Simulation summary

TaPt3 in #59 by PBEsol → electronic density of states near the Fermi level (within about 0.4 eV) 0.535 states/eV per atom
ThCu2P2 in P-3m1, (11-20) surface, 4.0 Å film by HSE06 → electron affinity 2.65 eV
Pt2Al, (100) film, about 11 Å thick, with Pd for the outermost Pt by HISS → calculated band gap 0.00 eV
Hf5Ga in #65, Li on the Ga site (Li_Ga), substitution level 1/6 by mBEEF → electronic density of states near the Fermi level (within about 0.4 eV) 1.014 states/eV per atom
La2CoNiN in #123, neutral H interstitial (H_i), 30-atom supercell, referenced to the pure elements by MACE-MPA-0 (machine-learned potential) → E_form -0.70 eV
WPt2, (010)-oriented film, ≈8 Å thick, Pt → Pd substitution at the outermost Pt sites by MS0 → calculated band gap 0.00 eV
Ca2Rh3Al in #166, neutral Rh-on-Al antisite (Rh_Al), 24-atom supercell, referenced to the pure elements by SOGGA (remark: doubtful: it includes the strain energy of another functional's geometry) → E_form 1.52 eV
ordered Ru2Si0.25Ge0.75 in #6 by r2SCAN → cell volume per atom 13.6 Å3/atom
ordered KLiSe0.5Te0.5 in #99, Bi on the Te site (Bi_Te), substitution level 1/4 by HISS → calculated widest band gap in the vicinity of the Fermi level 1.866 eV, calculated highest occupied to lowest unoccupied eigenvalue gap 0.000 eV, total spin moment per cell 1 Bohr magnetons, maximum atom-resolved spin moment 0.406 Bohr magnetons
NbCo2 in #227, In on the Nb site (In_Nb), substitution level 1/8 by HSE06 → electronic density of states near the Fermi level (within about 0.4 eV) 0.472 states/eV per atom, spin polarization near the Fermi level 7.21 %, total spin moment per cell 33.54 Bohr magnetons, maximum atom-resolved spin moment 2.143 Bohr magnetons
RbHg2F5 in #71 by revPBE0 → calculated widest band gap in the vicinity of the Fermi level 4.100 eV, calculated highest occupied to lowest unoccupied eigenvalue gap 4.100 eV
(0001) Pd3In surface in #194, 6.8 Å thick film by MS-PBEl → work function φ 4.67 eV
Mo2Zn9Al3 in #164, neutral Al-on-Mo antisite (Al_Mo), 42-atom supercell, referenced to the pure elements by PBEsol → E_form 2.07 eV
SrZn in Pnma, neutral Zn vacancy, 32-atom cell, Sr-rich by LDA (remark: doubtful: it includes the strain energy of another functional's geometry) → E_form 0.82 eV
Pt3TeS4Se, 2D slab by MS0 (remark: doubtful) → ionization potential 5.64 eV
h-TiAl2, Ru on the Al site (Ru_Al) (site 1 of 3), substitution level 1/24 by r2SCAN → ΔE_sub -0.24 eV
Ca3RuO6 in #148 by r2SCAN → maximum atom-resolved spin moment 1.306 Bohr magnetons
La2Ir4Sn3Ge in P-4m2, neutral Ir vacancy (site 3 of 3), 30-atom cell by r2SCAN+SOC → electronic density of states near the Fermi level (within about 0.4 eV) 0.512 states/eV per atom
Y2ZrPd9 in #123, neutral Y self-interstitial (Y_i), 24 atoms/cell by r2SCAN → largest displacement magnitude among host-lattice atoms 1.130 Å
Al2SnSe in I-42d by PBEsol → cell volume per atom 26.7 Å3/atom
(10-10) AgCuNiSn surface in #166, 5.0 Å thick film by HISS → calculated band gap 0.00 eV
Mn2FeGe3 in #65 by r2SCAN → magnetic moment 1.03 Bohr magnetons per atom
Zr3Co2PtAl3 in #189 by HSE06 → electronic density of states near the Fermi level (within about 0.2 eV) 0.411 states/eV per atom
ordered Sn0.25Ge0.75S0.5Se0.5 in #160 by PET-OMat-S (machine-learned potential) → elastic tensor component C44 26.86 GPa, ν (Hill average) 0.261, longitudinal sound speed in the polycrystalline material 3.497 km s⁻¹, polycrystalline shear wave velocity 1.988 km s⁻¹, Debye temperature (elastic) 229.2 K